{"formula": "pristine Ir(111)", "case": "C atom (bonded to H and 2 C, and to Ir of the surface; one of 2 alike) of intact adsorbed Pt(MeCp)Me3, surface concentration Γ = 0.98 nm⁻²", "xc": "r²SCAN ΔSCF on r²SCAN+rVV10 geometries", "remark": "its lab check passed, but had no case like this", "C 1s core-electron binding energy (CEBE) from E_F on a scale anchored to one measured line [eV]": 283.89}
{"formula": "Ru(0001), with a quarter layer of O in hcp hollows (2×2)", "case": "C atom (in C7H5O2Ru; bonded to H, 2 C and Ru; one of 5 alike) of reacted RuCpEt(CO)2 (split into C7H5O2Ru (on Ru) and C2H5 (on Ru)), coverage 0.99 per nm²", "xc": "r²SCAN ΔSCF on r²SCAN+rVV10 geometries", "remark": "its lab check passed, but had no case like this; other products may be lower", "C 1s core-electron binding energy (CEBE) from E_F on a scale anchored to one measured line [eV]": 284.68}
{"formula": "α-cristobalite SiO2(101) with 4.9 NH2 per nm²", "case": "C atom (in C9H24HfN3; bonded to 3 H and C; one of 3 alike) of the adsorbed product of the step N-H* + Hf(NEtMe)4 → N-Hf(NEtMe)3* + HNEtMe, coverage 0.61 per nm²", "xc": "HSE06 ΔSCF on r²SCAN+rVV10 geometries", "remark": "its lab check passed, but had no case like this; one of several forms of this termination; the surface is metastable, as it has a lower form; the product may have lower forms", "C 1s XPS peak position on a binding-energy scale zeroed at the adsorbate-free surface's vacuum level and calibrated with one measured line [eV]": 289.00}
{"formula": "Si(100)-(2×1):F with F–Si–Si–F dimers", "case": "C atom (in CO; bonded to O, and to 2 Si of the surface) of reacted CO (inserted into a surface Si-Si bond), surface concentration Γ = 0.85 nm⁻²", "xc": "PBEsol ΔSCF on r²SCAN+rVV10 geometries", "remark": "other products may be lower; less sure, as electrons probably drifted into a level that the hole pulls down", "C 1s XPS peak position on a binding-energy scale zeroed at the adsorbate-free surface's vacuum level and calibrated with one measured line [eV]": 291.67}
{"formula": "hydroxyl-covered monoclinic HfO2(-111) with OH densities of 2.3 nm⁻² (terminal) and 2.3 nm⁻² (bridging)", "case": "C atom (in C7H11HfN; bonded to 3 H and N; one of 2 alike) of the adsorbed product of the step O-H* + O-Hf(C5H5)(NMe2)2* → (O)2Hf(C5H5)(NMe2)* + HNMe2 (earlier: HfCp(NMe2)3 binds at O-H and loses NMe2 as HNMe2), surface concentration Γ = 0.76 nm⁻²", "xc": "HSE06 ΔSCF on r²SCAN+rVV10 geometries", "remark": "its lab check passed, but had no case like this; the product may have lower forms", "C 1s XPS peak position on a binding-energy scale zeroed at the adsorbate-free surface's vacuum level and calibrated with one measured line [eV]": 290.41}
{"formula": "O-covered Mo(110) (0.50 ML, threefold sites, 2×1)", "case": "C atom (in C3H3N2; bonded to 2 N, and to 2 Mo of the surface) of reacted imidazole (split into C3H3N2 (on Mo) and H (on Mo)), surface concentration Γ = 0.89 nm⁻²", "xc": "RPBE ΔSCF on r²SCAN+rVV10 geometries", "remark": "its lab check passed, but had no case like this; other products may be lower", "C 1s core-electron binding energy (CEBE) from E_F on a scale anchored to one measured line [eV]": 285.15}